## monoclinic Ca2PtZn2 intermetallic (C2/m)
r2SCAN results
resistivity times mean free path along worst axis: 24.7 ×10⁻¹⁶ Ω m²

## monoclinic YbAu2In4 intermetallic (P21/m)
r2SCAN results
resistivity times mean free path along worst axis: 29.8 ×10⁻¹⁶ Ω m²

## Y3RuZn2 (Cmmm)
r2SCAN results
resistivity times mean free path along worst axis: 19.7 ×10⁻¹⁶ Ω m²

## monoclinic TaV5C3 (tantalum vanadium carbide) (C2/m)
r2SCAN results
resistivity times mean free path along worst axis: 13.8 ×10⁻¹⁶ Ω m²

## La4SiSeS2 (P2/m)
r²SCAN+rVV10 results
resistivity times mean free path along worst axis: 23.9 ×10⁻¹⁶ Ω m²

## tetragonal PtCuAgAu intermetallic (P4mm)
r2SCAN results
resistivity times mean free path along worst axis: 14.3 ×10⁻¹⁶ Ω m²

## tetragonal V5Ge2B (I4/mcm)
r2SCAN results
resistivity times mean free path along worst axis: 19.3 ×10⁻¹⁶ Ω m²

## orthorhombic La3Au4Al4 intermetallic (Immm)
r2SCAN results
resistivity times mean free path along worst axis: 26.3 ×10⁻¹⁶ Ω m²

## monoclinic Zr4PdPt3 intermetallic (Pm)
r2SCAN results
resistivity times mean free path along worst axis: 24.6 ×10⁻¹⁶ Ω m²

## orthorhombic CaLaSb4 (calcium lanthanum antimonide) (Cmmm)
r²SCAN+rVV10 results
resistivity times mean free path along worst axis: 170 ×10⁻¹⁶ Ω m²

## RaMg3Pb2 (C2/m)
r2SCAN results
resistivity times mean free path along worst axis: 76.5 ×10⁻¹⁶ Ω m²

## hexagonal Rh2SbTe (P-6m2)
r2SCAN results
resistivity times mean free path along worst axis: 12.1 ×10⁻¹⁶ Ω m²